Calculations on a Zn atom (neighbours O at 1.93, 1.95 and 2.03 Å; H at 1.65 Å; nearest metal Zn at 2.54 Å; 1.65 Å from the defect) at an O vacancy holding two H (charge 0; as two H on metals; the missing O was bonded to 1 In, 1 Ga and 1 Zn; nearest metals Zn at 2.1 Å, In at 2.1 Å, Zn at 2.7 Å, Ga at 3.0 Å and Ga at 3.1 Å) in a-InGaZnO<sub>4</sub> (cooling rate 3 K/ps) with HSE06 ΔSCF on r²SCAN geometries (remark: not checked against measurements; a learned potential made the glass) yield a Zn 2p chemical shift in binding energy, referenced to the average of all Zn sites in the defect-free film of 0.07 eV.